We ran HSE03 on NaAgGaBO4 in I-4 and found that its calculated band gap is 2.81 eV.

We ran TASK on a (010) slab of orthorhombic aluminum orthoniobate (AlNbO4) in #18 (9.9 Å film) and found that its calculated band gap is 3.42 eV.

We ran HSE03 on Ti3Ru in P4/mmm and found that its calculated band gap is 0.00 eV.

We ran HSE on a (110) slab of tetragonal FeCoNi3 in #107 (3.5 Å film) and found that its calculated band gap is 0.00 eV.

We ran HSE on rhombohedral In3GaAsSb3 in #160 and found that its calculated band gap is 0.00 eV.

When a (010) slab of orthorhombic ZrAuGa in #62 (8.0 Å film) is calculated with WC, the calculated band gap is 0.00 eV.

When Sc2Au6In in C2/m is calculated with mBEEF, the calculated band gap is 0.00 eV.

When a (100) slab of tetragonal TaIrZn2 in #119 (10.4 Å film) is calculated with HSE, the calculated band gap is 0.00 eV.